Y6RhAl2 (P-62m) | r²SCAN | (ρλ)_max (worst transport axis): 47.2 ×10⁻¹⁶ Ω m² | current spin polarization: 17 %
orthorhombic thorium tungsten boride ThWB4 (Cmmm) | r²SCAN | (ρλ)_max (worst transport axis): 30.9 ×10⁻¹⁶ Ω m²
monoclinic yttrium zinc sulfide Y4Zn2S (C2/m) | r²SCAN | (ρλ)_max (worst transport axis): 141 ×10⁻¹⁶ Ω m²
rhombohedral Cu-Sn compound Cu2Sn3 (R-3c) | r²SCAN | (ρλ)_max (worst transport axis): 13.5 ×10⁻¹⁶ Ω m²